Al1 Ge2 S5 Sb1, free-standing 2D crystal, +0.8% biaxial strain in its plane
functional: DFT-PBE
strain energy per atom: 1.081 meV per atom
avg. in-plane σ2D (tension > 0): 1.572 N/m

Cd3 Se1 Te2 (space group Imm2, no. 44), +1.2% shear strain between [010] and [100]
functional: bond-order (force field)
strain energy per atom: 0.209 meV per atom
shear stress component: 0.164 GPa

O3 Pb1 Zr1 (space group P4mm, no. 99), -0.75% biaxial strain in the (001) plane
functional: DFT-PBE
strain energy per atom: 0.984 meV per atom
average in-plane stress (tensile positive): -1.308 GPa

zinc-blende AlAs (space group F-43m), -4.5% biaxial strain in the (001) plane, other dimensions held
functional: GFN1-xTB (tight binding)
strain energy per atom: 45.94 meV per atom
average in-plane stress (tensile positive): -8.489 GPa

Al1 C3 Ti2 W2 (space group P3m1, no. 156), +1% uniaxial strain along [0001]
functional: PET-OMAD-S (machine-learned potential)
strain energy per atom: 0.981 meV per atom
tension-positive uniaxial stress: 2.720 GPa

2H-InAs, +0.5% biaxial strain in the (0001) plane
functional: DFT-PBEsol
strain energy per atom: 0.365 meV per atom
average in-plane stress (tensile positive): 0.589 GPa

Co1 Fe3 Ni4 Pd4 (space group Pmm2, no. 25), +1.6% biaxial strain in the (001) plane, other dimensions held
functional: MACE-MPA-0 (machine-learned potential)
strain energy per atom: 7.750 meV per atom
average in-plane stress (tensile positive): 5.788 GPa

Al1 In3 P2 Sb2 (space group R3m, no. 160), -0.5% uniaxial strain along [11-20]
functional: SevenNet-l3i5+D3(BJ) (machine-learned potential)
strain energy per atom: 0.123 meV per atom
tension-positive uniaxial stress: -0.279 GPa

Si5 Sn1 (space group P3m1, no. 156), -2.4% biaxial strain in the (0001) plane
functional: DFT (r2SCAN)
strain energy per atom: 16.57 meV per atom
average in-plane stress (tensile positive): -5.101 GPa

B1 Bi2 Ga1 (space group P3m1, no. 156), -0.8% biaxial strain in the (0001) plane
functional: DFT-PBE
remark: doubtful
strain energy per atom: 1.068 meV per atom

Ge1 Si3 (space group P3m1, no. 156), +1.6% uniaxial strain along [0001]
functional: MACE-MPA-0 (machine-learned potential)
strain energy per atom: 2.974 meV per atom
tension-positive uniaxial stress: 2.795 GPa

Ag1 Ga1 Ni8 Zr2 (space group R3m, no. 160), -2% biaxial strain in the (0001) plane
functional: SevenNet-l3i5 (machine-learned potential)
strain energy per atom: 9.846 meV per atom
average in-plane stress (tensile positive): -6.150 GPa

Bi1 Ge2 Sb1 Te5 (space group R3m, no. 160), +1.6% biaxial strain in the (0001) plane, other dimensions held
functional: DFT (LDA)
strain energy per atom: 4.783 meV per atom
average in-plane stress (tensile positive): 1.551 GPa

Ga4 S1 Se3 (space group P3m1, no. 156), +1.8% shear strain between [11-20] and [0001]
functional: SevenNet-l3i5+D3(BJ) (machine-learned potential)
strain energy per atom: 0.144 meV per atom
shear stress component: 0.111 GPa

Br1 I1 Pb1 (space group P3m1, no. 156), +0.8% biaxial strain in the (0001) plane
functional: rev-vdW-DF2
strain energy per atom: 0.393 meV per atom
average in-plane stress (tensile positive): 0.217 GPa

Fe2P-type BaCl2, -1.5% uniaxial strain along [11-20], other dimensions held
functional: SevenNet-l3i5+D3(BJ) (machine-learned potential)
strain energy per atom: 1.156 meV per atom
tension-positive uniaxial stress: -0.864 GPa

C1 La1 Lu1 O1 (space group R3m, no. 160), +3% uniaxial strain along [0001]
functional: DFT-PBE
strain energy per atom: 7.218 meV per atom
tension-positive uniaxial stress: 4.465 GPa

Cd3 Hg3 S4 Se2 (space group Cm, no. 8), -0.8% uniaxial strain along [100]
functional: SevenNet-0 (machine-learned potential)
strain energy per atom: 0.209 meV per atom
tension-positive uniaxial stress: -0.299 GPa

α-GeS, -1% uniaxial strain along [001]
functional: rev-vdW-DF2
strain energy per atom: 0.230 meV per atom
tension-positive uniaxial stress: -0.272 GPa

O6 Pb2 Sn1 Ti1 (space group Pmm2, no. 25), +0.5% biaxial strain in the (010) plane
functional: MACE-MPA-0 (machine-learned potential)
strain energy per atom: 0.370 meV per atom
average in-plane stress (tensile positive): 0.853 GPa

Mg1 O4 Zn3 (space group Cm, no. 8), -1.2% biaxial strain in the (100) plane
functional: DFT-PBEsol
strain energy per atom: 2.251 meV per atom
average in-plane stress (tensile positive): -2.545 GPa

As1 Li2 Nb1 O6 (space group R3, no. 146), +3% uniaxial strain along [0001]
functional: DFT-PBE
strain energy per atom: 3.013 meV per atom
tension-positive uniaxial stress: 2.821 GPa

Ba2 O6 Sn1 Ti1 (space group P4/mmm, no. 123), +1% uniaxial strain along [100]
functional: PET-OMat-S (machine-learned potential)
strain energy per atom: 0.889 meV per atom
tension-positive uniaxial stress: 2.022 GPa

Cd4 Hg2 S1 Te5 (space group P3m1, no. 156), -2% uniaxial strain along [0001]
functional: MACE-MPA-0 (machine-learned potential)
strain energy per atom: 2.081 meV per atom
tension-positive uniaxial stress: -0.929 GPa